Calculated properties

1. gaseous GeMe(NH2)3, name: triamino(methyl)germane: ωB97X-D3(BJ) energy of zero-point vibrations 3.118 eV
2. gaseous GeF2Cl, name: chlorodifluorogermyl radical: ωB97X-D3(BJ) energy of zero-point vibrations 0.153 eV